{"formula": "Ag2CuAl3", "sg": "P4/mmm", "case": "on the lattice of Rh2CuAl3", "xc": "vdW-DF3-opt1", "density of states within about 0.2 eV of the Fermi level [states/eV per atom]": 0.279}
{"formula": "MnP-type MoAs", "case": "-0.75% uniaxial strain along [010]", "xc": "r2SCAN", "density of states within about 0.2 eV of the Fermi level [states/eV per atom]": 0.542, "energy relative to the unstrained cell [meV/atom]": 0.497, "uniaxial stress, positive in tension [GPa]": -1.413}